{"formula": "V5Ir", "sg": "Cmmm, orthorhombic", "xc": "GGA-PBEsol", "near-Fermi-level density of states (DOS, window half-width ≈ 0.2 eV) [states/eV per atom]": 0.772, "arithmetic mean of the Voigt and Reuss shear moduli [GPa]": 90.87, "aggregate Young's modulus Y (VRH) [GPa]": 241.9, "polycrystalline Poisson's ratio ν (Hill average)": 0.331, "polycrystalline P-wave velocity [km s⁻¹]": 6.145, "polycrystalline transverse sound velocity [km s⁻¹]": 3.089}
{"formula": "In3Ga5Se4S4", "sg": "Pm, monoclinic", "case": "2D form, layer number N = 1", "xc": "PBEsol+D3", "remark": "doubtful", "ionization energy [eV]": 5.84}
{"formula": "PbSnS2", "sg": "C2/m, monoclinic", "measured": "PbSnS2 (Pnma): optical gap 1.05 eV", "xc": "HSE06", "computed energy gap [eV]": 0.17}
{"formula": "CeMo2CSi2", "sg": "P4/mmm, tetragonal", "case": "neutral Ce vacancy (V_Ce), supercell of 24 atoms", "xc": "GGA-PBEsol", "near-Fermi-level density of states (DOS, window half-width ≈ 0.4 eV) [states/eV per atom]": 0.886}
{"formula": "TiNb2N3", "sg": "P-6m2", "case": "C substituting for N (next to 6 Nb), 1 in 12", "xc": "optB88-vdW", "near-Fermi-level density of states (DOS, window half-width ≈ 0.4 eV) [states/eV per atom]": 0.520}
{"formula": "GdNbO4", "sg": "I41/amd", "xc": "HSE06", "highest spin moment of any atom [μ_B]": 6.845}
{"formula": "AgNCO", "sg": "P2_1/m, monoclinic", "case": "Ge incorporated on the C sublattice (Ge_C), substituted fraction x = 1/8", "xc": "LDA", "computed largest energy gap near the Fermi level [eV]": 1.839, "computed HOMO-LUMO energy gap ΔEHL [eV]": 1.839}
{"formula": "Nb2W2Se7Te", "sg": "P1, triclinic", "xc": "rVV10", "near-Fermi-level density of states (DOS, window half-width ≈ 0.4 eV) [states/eV per atom]": 0.533}
{"formula": "Sc2Pd9Te", "sg": "P4/mmm, tetragonal", "xc": "GGA-PBEsol", "near-Fermi-level density of states (DOS, window half-width ≈ 0.4 eV) [states/eV per atom]": 0.633, "arithmetic mean of the Voigt and Reuss shear moduli [GPa]": 61.57, "aggregate Young's modulus Y (VRH) [GPa]": 164.7, "elastic tensor component C11 [GPa]": 229.0, "elastic tensor component C12 [GPa]": 138.2, "elastic tensor component C13 [GPa]": 141.6}
{"formula": "SrPdNiGa5", "sg": "Imm2, orthorhombic", "xc": "HSE06", "near-Fermi-level density of states (DOS, window half-width ≈ 0.2 eV) [states/eV per atom]": 0.231}
{"formula": "A15 Nb3In", "case": "Re incorporated on the In sublattice (Re_In), substituted fraction x = 1/8", "xc": "GGA-PBEsol", "near-Fermi-level density of states (DOS, window half-width ≈ 0.4 eV) [states/eV per atom]": 1.146}
{"formula": "Cu8Sn3", "sg": "C2/m", "xc": "r²SCAN+rVV10", "cell volume per atom [Å3/atom]": 14.2}